At the r²SCAN+rVV10 level, an N atom (in C6H18HfN3; bonded to 2 C and Hf; one of 2 alike) of the adsorbed product of the step O-H* + Hf(NMe2)4 → O-Hf(NMe2)3* + HNMe2 on OH-terminated amorphous InGaZnO4 (6.9 OH nm⁻²) (coverage = 0.86/nm2) (remark: one small patch, and a learned potential made the glass; the surface is metastable, as it has a lower form; the product may have lower forms) shows a shortest bond length N-C of 1.44 Å, a longest bond length N-C of 1.45 Å, a bond length N-Hf of 2.05 Å and a height above the adsorbate-free surface's top heavy atom of 2.6 Å.